Calculated properties

hybrid DFT (HSE06) gives substitutional Ca on the Al site neighboring substitutional Zr on the Al site in wurtzite AlN (space group P6₃mc) (charge +1, spin 1/2, about C1 symmetry, nucleus: Al with 4 N at 1.85 to 1.90 Å, 1.9 Å from the atom with the most spin, the higher in isotropic coupling's size of 2 such) (remark: the isotropic part lacks core polarization) a principal ²⁷Al hyperfine coupling of smallest magnitude of -26.8 MHz, an intermediate-magnitude principal value of the ²⁷Al hyperfine tensor of -29.0 MHz and a largest-magnitude principal value of the ²⁷Al hyperfine tensor of -29.7 MHz.

hybrid DFT (HSE06) predicts that Hf on Al's site next to a vacancy of O in theta-Al2O3 (space group C2/m) (charge 0, spin 1/2, on the Al site with 6 O at a mean 1.93 Å and the O site with 3 Al at a mean 1.79 Å, about Cs symmetry, nucleus: Al with 4 O at 1.74 to 1.80 Å, 5.07 Å from the atom with the most spin, mean of 2 alike) (remark: the isotropic part lacks core polarization) has a principal ²⁷Al hyperfine coupling of smallest magnitude of 12.6 MHz, an intermediate-magnitude principal value of the ²⁷Al hyperfine tensor of 12.7 MHz and a largest-magnitude principal value of the ²⁷Al hyperfine tensor of 15.7 MHz.